{"compound": "clean InN(0001)-(2×2) surface with In adatoms", "system": "reaction Al(CH3)3(g) → Al(CH3)2* + CH3* (dissociative adsorption; Al(CH3)2 goes to the In rest atom and CH3 to the In adatom) at an adatom and the nearest rest atom (bare In and bare In), lateral cell area of 1.30 nm²", "method": "r2SCAN+rVV10", "Al-In distance in the product between the atoms that were meant to bond [Å]": 2.84, "C–In distance for the bond formed in the reaction, in the product [Å]": 2.17}